Relaxed structures from a DFT study of the reaction chd* → cyclo[CH2CHCHCHCHCH]* + H* on Mo(110) precovered with 8.0 Cl per nm²

They can include metastable forms and reference structures, such as a clean host or a free molecule. Learned potentials proposed many of the starting structures, and made any amorphous part.

A slab (Cl9Mo64), relaxed in rev-vdW-DF2 with the first 32 atoms held:
73
Lattice="10.9074 0 0 -3.6358 10.2836 0 0 0 25" pbc="T T F"
Mo 0 0 6
Mo 2.727 0 6
Mo 5.454 0 6
Mo 8.181 0 6
Mo -0.909 2.571 6
Mo 1.818 2.571 6
Mo 4.545 2.571 6
Mo 7.272 2.571 6
Mo -1.818 5.142 6
Mo 0.909 5.142 6
Mo 3.636 5.142 6
Mo 6.363 5.142 6
Mo -2.727 7.713 6
Mo 0 7.713 6
Mo 2.727 7.713 6
Mo 5.454 7.713 6
Mo 0.909 1.285 8.226
Mo 3.636 1.285 8.226
Mo 6.363 1.285 8.226
Mo 9.089 1.285 8.226
Mo 0 3.856 8.226
Mo 2.727 3.856 8.226
Mo 5.454 3.856 8.226
Mo 8.181 3.856 8.226
Mo -0.909 6.427 8.226
Mo 1.818 6.427 8.226
Mo 4.545 6.427 8.226
Mo 7.272 6.427 8.226
Mo -1.818 8.998 8.226
Mo 0.909 8.998 8.226
Mo 3.636 8.998 8.226
Mo 6.363 8.998 8.226
Mo 1.799 2.584 10.442
Mo 3.649 5.142 10.446
Mo 6.343 5.144 10.411
Mo 8.162 7.714 10.429
Mo 4.565 10.281 10.432
Mo -0.901 2.574 10.467
Mo 4.546 2.592 10.483
Mo 7.266 2.576 10.471
Mo -1.795 5.12 10.479
Mo 0.925 5.124 10.498
Mo 0.003 7.717 10.493
Mo 2.724 7.712 10.456
Mo 5.454 7.746 10.472
Mo -0.896 10.282 10.452
Mo 1.825 10.26 10.472
Mo 7.268 10.263 10.475
Mo 0.932 1.335 12.54
Mo 4.553 6.349 12.525
Mo 3.63 1.24 12.565
Mo 6.394 1.268 12.57
Mo 8.072 3.952 12.554
Mo -0.947 6.447 12.564
Mo 1.802 6.419 12.624
Mo 7.316 6.419 12.598
Mo 9.089 1.289 12.661
Mo 2.734 3.816 12.692
Mo -1.813 8.976 12.695
Mo 0.934 8.996 12.681
Mo 3.64 9.023 12.686
Mo 6.372 9.018 12.67
Mo 5.463 3.808 12.776
Mo 0.012 3.821 12.883
Cl 1.467 2.692 14.619
Cl 9.116 3.028 14.555
Cl 4.119 4.984 14.584
Cl 0.126 5.705 14.633
Cl 7.658 7.928 14.576
Cl 2.291 8.126 14.612
Cl 5.101 9.917 14.61
Cl -0.42 9.957 14.577
Cl 5.789 2.192 14.752
